Formula, Symmetry, System, Method, Remark, Surface energy [J/m2]
(001) orthorhombic Ir2Co surface, Immm, -, r²SCAN, -, 2.69
(011) orthorhombic NiFe2B surface, Pnma, -, r²SCAN, -, 2.43
(02-21) rhombohedral bismuth magnesium titanate surface, R3, -, r²SCAN, perhaps lowered by a distortion, 0.92
(001) tetragonal Cu2LiSbS4 surface, I-42m, -, r²SCAN, -, 0.41
(110) orthorhombic Ni4YSi surface, Cmmm, non-spin-polarized, r²SCAN, -, 1.97
(100) cubic Mg26PbSe27 surface, Fm-3m, -, r²SCAN, -, 0.37
Au3Al(NO2)4(NO3)16, P-1, (010) surface, r2SCAN+rVV10, -, 0.25
Hf2NiAl3, R-3m, (11-20) surface, r²SCAN, -, 2.06
Cu7Sb, P21/m, (110) surface, r²SCAN, -, 0.79
(11-20) trigonal Ga3Fe2 surface, P-3m1, -, r²SCAN, -, 1.35
(010) monoclinic PdNa2Br6 surface, P21/c, -, r2SCAN+rVV10, -, 0.24
(130) tetragonal Hf4N5 surface, I4/m, -, LDA, -, 1.56